r²SCAN+rVV10 predicts that a substrate-free film of 6 cation layers cut parallel to (10$\bar{1}$0) from a wurtzite-type ZnO crystal (P63mc) (clean surface, 2×1 supercell) (remark: not checked against measurements) has a mean bond length in cation layer 1 (counted from the surface, mean of both faces) of 1.923 Å, a mean bond length in cation layer 2 (counted from the surface, mean of both faces) of 1.969 Å and a mean bond length in cation layer 3 (counted from the surface, mean of both faces) of 1.969 Å.
r2SCAN predicts that tantalum- and nitrogen-doped tetragonal Hf$_{0.5}$Zr$_{0.5}$O$_{2}$ (space group P42/nmc) with Ta on 3.12% of the cation sites and N on 1.56% of the anion sites (fully relaxed, single Zr$_{16}$Hf$_{15}$TaO$_{63}$N SQS) (remark: the same calculation in r2SCAN+rVV10 missed its lab check) has an energy relative to the polar Pca21 phase of 54.6 meV per formula unit.
r2SCAN gives a C vacancy near the interface of SiO2 on 4H-SiC(11-20) (5.3 Å into the 4H-SiC from interface 2, at a site bonded to 4 Si, Fermi level at the VBM of 4H-SiC, against graphite) (remark: one site in one model; not checked against measurements) a formation energy (charge +2) of 2.35 eV, a formation energy (charge +1) of 3.47 eV, a formation energy (charge 0) of 4.79 eV, a formation energy (charge -1) of 7.12 eV and a formation energy (charge -2) of 9.50 eV.
unimolecular rate theory on ωB97M(2)//PBE0-D3(BJ) gives gaseous AlHF2 (partial pressure 10 Pa in 100 Pa of N$_{2}$) (remark: the same calculation in ωB97M-V missed its lab check on main-group rates) a log10 of the total one-step unimolecular decomposition rate in s⁻¹ (100 °C) of -31.3, a log10 of the total one-step unimolecular decomposition rate in s⁻¹ (200 °C) of -22.2, a log10 of the total one-step unimolecular decomposition rate in s⁻¹ (300 °C) of -16.3 and a log10 of the total one-step unimolecular decomposition rate in s⁻¹ (400 °C) of -12.3.
B2GP-PLYP-D3(BJ)//ωB97X-D3(BJ) predicts that the gas-phase dissociative ionization e⁻ + MoCl5(SMe) → MoCl4(SMe)⁺ (rearranged) + Cl + 2 e⁻ (remark: not checked against measurements) has a thermochemical threshold energy at 0 K of 9.95 eV.
r²SCAN+rVV10 predicts that an antipolar Pbca Hf$_{0.5}$Zr$_{0.5}$O$_{2}$ (100) slab in vacuum (3 cation layers) (indices based on a 10.0 × 5.2 × 5.1 Å unit cell, layered Hf/Zr ordering, bare surfaces) (remark: the same calculation in HSE06 missed its lab check; it may have no barrier to the lower form; only metastable; the k-mesh can miss a band edge) has an ionisation energy (from the bulk band edge, face with the higher vacuum level) of 7.94 eV and an ionisation energy (from the bulk band edge, face with the lower vacuum level) of 7.73 eV.
r2SCAN predicts that a Ga atom (bonded to 5 O at 1.80 to 2.06 Å) in amorphous In-Ga-Zn-O (In:Ga:Zn = 3:2:1) (pristine, quenched model 2) (remark: such values missed their lab check; a learned potential made the glass) has a quadrupole coupling C_Q of ⁷¹Ga of -25.5 MHz and a field-gradient asymmetry η of 0.68.
unimolecular rate theory on ωB97M(2)//PBE0-D3(BJ) gives gaseous Al(C2H5)2(CH3O) (partial pressure 10 Pa in 100 Pa of N$_{2}$) (remark: the same calculation in ωB97M-V missed its lab check on main-group rates) a log10 of the total one-step unimolecular decomposition rate in s⁻¹ (100 °C) of -9.8, a log10 of the total one-step unimolecular decomposition rate in s⁻¹ (200 °C) of -5.0, a log10 of the total one-step unimolecular decomposition rate in s⁻¹ (300 °C) of -1.9, a log10 of the total one-step unimolecular decomposition rate in s⁻¹ (400 °C) of 0.3 and a temperature at which the total one-step unimolecular decomposition rate reaches 0.01 s⁻¹ of 295 °C.